First-principles data

Formula  Symmetry  Case  Method  Result
La8P3NTe4  R-3m  neutral P-on-Te antisite defect (PTe) (site 2 of 2), 32-atom cell, from the pure elements  r2SCAN  formation energy 0.4 eV
GaCuMn  -  thin film exposing the (11-20) face, about 8 Å thick, with Ag for the outermost Cu  HSE06  net magnetic moment 1.3 μB/atom
Cu4Ni3  C2/m  -  PBEsol+DMFT  largest lasting moment of a d shell in the paramagnet 0.343 μB; largest instantaneous moment of a d shell 1.001 μB; mass enhancement of the quasiparticles 2.119
La3Pd2CuAl3  P-62m  (10-10) surface, 6.3 Å film  MACE-MPA-0 (machine-learned potential)  surface energy 1.0 J/m2